{"compound": "SrGaAlTe4", "space_group": "P4/nbm", "method": "PBEsol", "bulk elastic modulus [GPa]": 28}
{"compound": "Ta2WZrC4", "space_group": "Cmmm", "method": "OFR2", "mean density of states in a window of roughly ±0.2 eV centred on EF [states/eV per atom]": 0.301}
{"compound": "Mg3CdS4", "space_group": "P-4m2", "method": "PET-OMAD-S (machine-learned potential)", "remark": "without LO-TO splitting", "highest phonon wavenumber at q = 0 (without LO–TO splitting) [cm⁻¹]": 385}
{"compound": "Be3MgTe4", "space_group": "P-43m", "method": "HSE06", "average volume per atom [Å3/atom]": 25}
{"compound": "AgSO4 (silver(II) sulphate)", "space_group": "I-4", "method": "HSE06", "mean density of states in a window of roughly ±0.2 eV centred on EF [states/eV per atom]": 0.498}
{"compound": "ZnPbP2", "space_group": "I-42d", "method": "HSE06", "theoretical E_gap [eV]": 0.6}
{"compound": "BaPbBO3Br", "space_group": "P3", "system": "(0001) biaxial strain, ε∥ = +2.4%, ε⊥ = 0", "method": "r2SCAN", "remark": "without LO-TO splitting", "highest phonon wavenumber at q = 0 (without LO–TO splitting) [cm⁻¹]": 1193}
{"compound": "AlBNP", "space_group": "P3m1", "system": "-3% uniaxial strain along [1-100], other dimensions held", "method": "r2SCAN", "E_strain [meV per atom]": 13.46, "σ_uniaxial (tensile > 0) [GPa]": -12.55}
{"compound": "GaCuO2", "space_group": "C2/m", "method": "r2SCANh", "theoretical E_gap [eV]": 2.1, "measured": "GaCuO2 (phase not stated): optical gap = 3.6 eV (direct absorption edge, at F and L points)"}
{"compound": "CuAu-I Ga0.5Al0.5As", "method": "LDA", "theoretical E_gap [eV]": 0.9}
{"compound": "zincblende boron monoarsenide", "system": "+1.6% uniaxial strain parallel to [110]", "method": "r2SCAN", "E_strain [meV per atom]": 3.339, "σ_uniaxial (tensile > 0) [GPa]": 4.882}
{"compound": "B19 TiAu martensite", "system": "+0.5% biaxial strain parallel to (001)", "method": "PET-OMat-S (machine-learned potential)", "E_strain [meV per atom]": 0.473, "average in-plane normal stress (+ tensile, − compressive) [GPa]": 0.906}
{"compound": "L12 CrPt3", "space_group": "Pm-3m", "system": "(001) biaxial strain, ε∥ = +1.5%, ε⊥ = 0", "method": "PBEsol", "magnetization M [Bohr magnetons per atom]": 0.7, "measured": "unstrained CrPt3 (Cu3Au type, Pm-3m): saturation moment per atom = 0.545 μB (0 K, ordered state)"}
{"compound": "VB2 (vanadium diboride)", "space_group": "R-3m", "method": "r2SCAN", "mean density of states in a window of roughly ±0.2 eV centred on EF [states/eV per atom]": 0.183}
{"compound": "HfZrTiSe6", "space_group": "P312", "system": "under 1.5 GPa", "method": "HSE06+D3(BJ)", "theoretical lowest direct bandgap [eV]": 1.073}
{"compound": "Y2SnAlC", "space_group": "P4/mmm", "method": "PET-OMat-S (machine-learned potential)", "wavenumber of the lowest-lying optical phonon at the Brillouin zone centre (negative if imaginary) [cm⁻¹]": 65.98}